Task: estimate the GGA-PBEsol result for CdGa3 (space group Cmmm).
Answer: formation energy 0.02 eV per atom

Task: estimate the PET-OMat-S (machine-learned potential) result for BaMg2Cd3 (space group P4/mmm).
Answer: formation energy -0.17 eV per atom

Task: estimate the r²SCAN result for TiIrCoRu (space group F-43m) (remark: doubtful: the cell is unstable against strain in DFT).
Answer: elastic constant C11 209.4 GPa, elastic constant C12 221.2 GPa and elastic constant C44 102.2 GPa

Task: estimate the LAK result for Nb3Si2 (space group P4/mbm) (-1.6% biaxial strain in the (100) plane).
Answer: density of states within about 0.2 eV of the Fermi level 0.598 states/eV per atom

Q: What does GGA-PBEsol give for HgZnSSe (space group P63mc) (remark: without LO-TO splitting)?
A: The highest zone-center phonon is 320 cm⁻¹.

Q: What does LAK give for SnSeS (space group P4/mbm) (in the unit cell of PbSeS)?
A: The density of states within about 0.4 eV of the Fermi level is 0.037 states/eV per atom.

Task: estimate the EAM (force field) result for Pd2PtCu5 (space group Cmmm).
Answer: volume 12.8 Å³ per atom

Task: estimate the GGA-PBEsol result for Cr3Pt13 (space group Amm2) (remark: not the ground state).
Answer: volume 14.6 Å³ per atom

Task: estimate the TPSSh result for Rb2KAu3Bi2 (space group R-3m) (+3% shear strain between [0001] and [11-20]).
Answer: theoretical smallest direct gap 1.571 eV

Task: estimate the PET-OMAD-S+D3(BJ) (machine-learned potential) result for LiCuIn2Se2S2 (space group C2).
Answer: volume 22.2 Å³ per atom

Task: estimate the r²SCAN result for Mn2Fe2PtNi3 (space group I4mm) (remark: doubtful: it relaxed to a cell whose proportions differ from the given one's by over 8%).
Answer: transverse speed of sound in a polycrystal 2.691 km/s and elastic Debye temperature 386.7 K

Q: What does HSE give for HgBe3S3Te (space group R3m)?
A: The theoretical band gap is 0.00 eV.

Task: estimate the HSE result for BaMn2Al2 (space group I4/mmm).
Answer: volume 25.3 Å³ per atom

Q: What does optPBE-vdW give for Zn4SnSiO8 (space group P3m1)?
A: The formation energy is -1.75 eV per atom.

Q: What does HSEsol give for Co2Ag2Rh3 (space group Cm) (remark: doubtful: the cell isn't fully relaxed)?
A: The volume is 14.1 Å³ per atom.

Q: What does PET-OMat-S (machine-learned potential) give for Pt5GaAs (space group P4/mmm)?
A: The lowest optical phonon at the zone centre (negative if imaginary) is 57.53 cm⁻¹.

Task: estimate the PET-OMat-S (machine-learned potential) result for MgZrPdZn (space group F-43m).
Answer: lowest optical phonon at the zone centre (negative if imaginary) 100.9 cm⁻¹

Q: What does evGW@r²SCAN give for Al4Se4TeS (space group Pmm2) (+3% biaxial strain in the (100) plane)?
A: The theoretical band gap is 4.10 eV.

Q: What does GGA-PBEsol give for Fe4PtPd3 (space group P4/mmm)?
A: The formation energy is -0.07 eV per atom.

Task: estimate the PBEsol+D3 result for MgHgTe2 (space group Pmn21) (uniaxially strained by +1.5% along [010]).
Answer: electron effective mass 0.08 electron masses

Task: estimate the GGA-PBEsol result for YTaN2O (space group Fmmm).
Answer: hole mass (harmonic mean over directions) 0.308 m_e

Task: estimate the r²SCAN result for In3Ga4P4As3 (space group R3m) (-4.5% biaxial strain in the (0001) plane).
Answer: theoretical band gap 0.43 eV

Q: What does PET-MAD-S 1.6 (machine-learned potential) give for Cu4Zn5 (space group I4/mmm) (+2% biaxial strain in the (001) plane, other dimensions held) (remark: doubtful: it relaxed to a cell whose proportions differ from the given one's by over 8%)?
A: The energy relative to the unstrained cell is 6.677 meV/atom and the mean in-plane stress, positive in tension is 4.024 GPa.

Q: What does GGA-PBEsol give for Mn3Pd11 (space group C2/m)?
A: The density is 10.98 g/cm³, the mean distance to the nearest neighbour is 2.711 Å, the lattice constant a is 8.589 Å, the lattice constant b is 3.900 Å, the lattice constant c is 12.19 Å and the β of the conventional cell is 98.36 °.